Simulation summary

HSE06 predicts that an O vacancy with added NH near the interface of orthorhombic HfO2(100) on amorphous SiO2 (0.3 Å into the orthorhombic HfO2 from interface 1) (remark: one site in one model; a nearby site is lower; a lower state of another sort isn't counted; includes a wider rearrangement of the stack; its depth differs with its charge; not checked against measurements) has a dissociation energy into the defect plus a free NH radical (positive if bound), charge +2 conserved of 1.83 eV.
r2SCAN predicts that an O vacancy with added NH near the interface of SiO2 on the polar faces of 4H-SiC (0.9 Å into the amorphous SiO2 from interface 1, the Si face, (0001), of 4H-SiC against SiO2) (remark: one site in one model; not checked against measurements) has a dissociation energy into the defect plus a free NH radical (positive if bound), charge 0 conserved of 6.16 eV, a binding energy (positive if bound) relative to a free NH radical (Fermi level at the VBM of 4H-SiC) of 6.16 eV, a binding energy (positive if bound) relative to a free NH radical (Fermi level at mid-gap of 4H-SiC) of 6.16 eV and a binding energy (positive if bound) relative to a free NH radical (Fermi level at the CBM of 4H-SiC) of 6.16 eV.
HSE06 gives an O vacancy plus added NH near the interface between amorphous SiO2 and the amorphous InGaZnO4 beneath it (2.2 Å into the amorphous InGaZnO4 from interface 1) (remark: one site in one model; a lower structure may be missing; includes a wider rearrangement of the stack; not checked against measurements) a dissociation energy into the defect plus a free NH radical (positive if bound), charge +2 conserved of 2.30 eV.
HSE06+D3(BJ) gives an O vacancy with added NH near the interface of amorphous HfO2 on single-layer WS2 (1.1 Å into the amorphous HfO2 from interface 1) (remark: one site in one model; not checked against measurements) a dissociation energy into the defect plus a free NH radical (positive if bound), charge +1 conserved of 4.56 eV.
r2SCAN gives an O vacancy with added NH near the interface of SiO2 on Si(001) (model 2) (0.8 Å into the Si from interface 1) (remark: one site in one model; not checked against measurements) a dissociation energy into the defect plus a free NH radical (positive if bound), charge 0 conserved of 5.05 eV, a binding energy of NH (positive for bound) referenced to the free NH radical, EF at the valence-band maximum of Si of 5.05 eV, a NH binding energy vs. the free radical, positive when bound, EF at Si mid-gap of 5.05 eV and a passivation energy relative to a free NH radical (positive for binding), EF at the conduction-band edge of Si of 5.05 eV.